Computed values

HSE06 + spin-orbit coupling gives mobile holes (h⁺) in Ni2In-type CaF2 [P6_3/mmc] a S at carrier concentration 1e+18 cm⁻³ and T = 900 K of 834 uV/K, a S at carrier concentration 1e+19 cm⁻³ and T = 900 K of 636 uV/K, a S at carrier concentration 1e+20 cm⁻³ and T = 900 K of 439 uV/K and a S at carrier concentration 1e+21 cm⁻³ and T = 900 K of 247 uV/K.
HSE06 + spin-orbit coupling gives mobile holes (h⁺) in tetragonal Sn4IrLi [I4/mcm] a S at carrier concentration 1e+18 cm⁻³ and T = 900 K of -14 uV/K, a S at carrier concentration 1e+19 cm⁻³ and T = 900 K of -14 uV/K, a S at carrier concentration 1e+20 cm⁻³ and T = 900 K of -10 uV/K and a S at carrier concentration 1e+21 cm⁻³ and T = 900 K of 26 uV/K.
HSE06 + spin-orbit coupling gives electrons in Ba2MgBi2 [Cmc21] a S at carrier concentration 1e+18 cm⁻³ and T = 900 K of -204 uV/K, a S at carrier concentration 1e+19 cm⁻³ and T = 900 K of -298 uV/K and a S at carrier concentration 1e+20 cm⁻³ and T = 900 K of -154 uV/K.
HSE06 + spin-orbit coupling gives electron transport in monoclinic AlNaP2O7 [P2_1/c] a S at carrier concentration 1e+18 cm⁻³ and T = 900 K of -547 uV/K, a S at carrier concentration 1e+19 cm⁻³ and T = 900 K of -350 uV/K and a S at carrier concentration 1e+20 cm⁻³ and T = 900 K of -166 uV/K.
HSE06 + spin-orbit coupling predicts that electron transport in elpasolite-type N2H8NaGaF6 has a S at carrier concentration 1e+18 cm⁻³ and T = 900 K of -558 uV/K, a S at carrier concentration 1e+19 cm⁻³ and T = 900 K of -360 uV/K and a S at carrier concentration 1e+20 cm⁻³ and T = 900 K of -175 uV/K.
HSE06 + spin-orbit coupling gives electron transport in monoclinic Hf4Ca3SrO12 [Pm] a S at carrier concentration 1e+18 cm⁻³ and T = 900 K of -680 uV/K, a S at carrier concentration 1e+19 cm⁻³ and T = 900 K of -483 uV/K, a S at carrier concentration 1e+20 cm⁻³ and T = 900 K of -293 uV/K and a S at carrier concentration 1e+21 cm⁻³ and T = 900 K of -140 uV/K.
r2SCAN + spin-orbit coupling gives electron transport in coesite (SiO2) [C2/c] a S at carrier concentration 1e+18 cm⁻³ and T = 900 K of -541 uV/K, a S at carrier concentration 1e+19 cm⁻³ and T = 900 K of -344 uV/K and a S at carrier concentration 1e+20 cm⁻³ and T = 900 K of -161 uV/K.
HSE06 + spin-orbit coupling gives electron transport in orthorhombic PbF2 a S at carrier concentration 1e+18 cm⁻³ and T = 900 K of -761 uV/K, a S at carrier concentration 1e+19 cm⁻³ and T = 900 K of -563 uV/K, a S at carrier concentration 1e+20 cm⁻³ and T = 900 K of -368 uV/K and a S at carrier concentration 1e+21 cm⁻³ and T = 900 K of -192 uV/K.